Simulation summary

Q: What does LDA give for CsPbClBr2 [P4/mmm]?
A: The conduction-band effective mass is 0.22 m₀.